Calculated properties

* SO2F2 (space group P41212, tetragonal): r2SCAN+rVV10 self-trapped hole (STH) binding energy 0.717 eV, separation between the STH level and the top of the valence band 1.76 eV
* Tb4As3S (space group I4/mmm, tetragonal): RPBE RPBE-calculated nitrogen adsorption energy ΔE_N* 0.80 eV
* Ti2Ta4Nb5 (space group P-1), (01-3) surface: r2SCAN surface energy 2.38 J m⁻²
* Pr2Ir3Al (space group P63/mmc): r2SCAN (remark: 4f moments left out) magnetic moment per atom 0.00 μ_B/atom
* LiTl3Mo2O8 (space group P63mc, hexagonal), (11-20) face: r2SCAN surface energy 0.28 J m⁻²
* Hf2Sb3Te (space group Pnnm): r2SCAN shear modulus μ 41 GPa, elastic modulus 106 GPa
* Heusler Ru2FeSi: r2SCAN site magnetic moment (max.) 3.21 μ_B, net magnetization 0.94 T, absolute spin polarisation at the Fermi level 80 %, energetic preference for ferromagnetism over the lowest-lying alternative ordering 107 meV per magnetic atom; vs experimental value: ordered moment 3.7 μB (Heusler, L21/B2, for Fe, 4.2 K)
* BaCu2SnS4 (space group P3121, trigonal): r2SCAN bulk elastic modulus 59 GPa
* MgZn3S4 (space group I-42m, tetragonal): r2SCAN density ρ 3.56 g/cm3, energy relative to the most stable decomposition products 17 meV per atom, atomisation energy per atom 3.38 eV/atom
* Sc2SiTe (space group R-3m): r2SCAN elongation of the equilibrium crystal shape 1, Wulff shape flatness 1.02, Wulff area fraction of the main facet family 94 %, ⟨γ⟩_Wulff 0.686 J m⁻², 5 nm particle formation energy -0.925 eV/atom, Wulff shape sphericity Ψ 0.82
* Mg3WN4 (space group Pmn21, orthorhombic): HSE06 HSE06 Fermi surface complexity factor for electrons 1.8, HSE06 electron effective mass along the lightest direction 1.14 mₑ, HSE06 conduction-band effective mass in the heavy-mass direction 2.86 mₑ, min[E_CB2(k) − E_CB1(k)] for k near the CBM (HSE06) 0.10 eV, assured Fermi surface complexity factor for electrons from HSE06 1.4, assured HSE06 electron DOS effective mass 2.46 mₑ
* Er2(CN2)NBr (space group Cmmm): r2SCAN+rVV10 V/N 15.4 Å³/atom
* AgAl3As2Se2 (space group P-4m2, tetragonal): HSE06+D3 enthalpy of formation -0.61 eV/atom
* Ca2TiO4 (space group Pbam, orthorhombic), (101) face: r2SCAN surface energy 0.92 J m⁻²
* Ti8C4O3 (space group R-3m, rhombohedral): r2SCAN E_surf for the lowest-energy termination of the most easily formed face 1.68 J m⁻², work function of the most stable termination of the lowest-energy surface 2.93 eV
* Mn5Si3-type Nb5Si3, nitrogen interstitial: PBEsol binding energy (BE) of one additional N atom 4.09 eV, ΔV_rel(N_i) -1.0 Å³, total magnetic moment of the cell with one extra N atom relative to the pristine cell 0.00 μ_B